Computed values

Ir$_3$HfCa$_2$ (10$\bar{1}$0) surface [P6$_3$/mmc], 14.7-Å-thick slab by rMS-RPBEl (remark: doubtful) -> density of states within about 0.2 eV of the Fermi level 0.671 states/eV per atom
Al$_7$Ga$_5$ (100) surface [C2/m], 13.1-Å-thick slab by vdW-DF-cx (remark: doubtful) -> density of states within about 0.2 eV of the Fermi level 0.355 states/eV per atom
Sr4RhPt [C2/c], (001) surface, 11.1 Å film by vdW-DF2 -> density of states within about 0.2 eV of the Fermi level 0.555 states/eV per atom
In7GaAs8 [Cmm2], neutral In-on-As antisite (site 1 of 4), 32-atom cell by r2SCAN meta-GGA -> mean outward shift of the defect site's first shell of neighbours 0.094 Å, largest shift of a host atom 0.114 Å
RhRuTi$_2$ [Fm$\bar{3}$m] by r2SCAN+rVV10 -> density of states within about 0.4 eV of the Fermi level 0.883 states/eV per atom
Mn$_2$Ge (10$\bar{1}$0) surface [P6$_3$/mmc], 10.7-Å-thick slab by HISS -> density of states within about 0.2 eV of the Fermi level 0.214 states/eV per atom, spin polarisation near the Fermi level -25.15 %, largest spin moment on one atom 4.262 μB
PbFCl-type BiOBr, two-dimensional (2D) nanosheet, 2-layer by mTASK -> electron affinity 3.89 eV
Rb2KAt3 [P-3m1] by GGA-PBEsol -> formation energy -1.44 eV/atom
orthorhombic CuGeO3 [Pmma], Au substituting for Ge, 1 in 6 by HSE06 hybrid DFT (remark: not the ground state; doubtful) -> largest spin moment on one atom 0.749 μB
NiPdCo$_4$Fe$_6$ [P4mm] by GGA-PBEsol -> density of states within about 0.4 eV of the Fermi level 0.926 states/eV per atom, spin polarisation near the Fermi level -64.29 %, largest spin moment on one atom 2.855 μB
IrSr$_2$O$_4$ [I4/mmm] by r2SCAN meta-GGA -> net magnetic moment 0.14 μB/atom; vs experiment: IrSr2O4 (I41/acd): saturation moment per atom 0.02 μB (weak ferromagnetic net moment from canted spins)
CoMn$_5$ (10$\bar{1}$0) surface [P$\bar{6}$2m], 14.7-Å-thick slab by GGA-PBEsol -> surface energy 3.64 J/m2